isolated system of one neutral magnesium atom and one neutral arsenic atom, lowest electronic state found, relative to the separated-atom limit / scalar-relativistic MP2 (remark: not checked against measurements) / pair potential V(r) at r = 1.2 Å: 30.61 eV / pair potential V(r) at r = 1.3 Å: 21.65 eV / pair potential V(r) at r = 1.4 Å: 15.44 eV / pair potential V(r) at r = 1.5 Å: 11.02 eV / pair potential V(r) at r = 1.6 Å: 7.528 eV / pair potential V(r) at r = 1.8 Å: 3.069 eV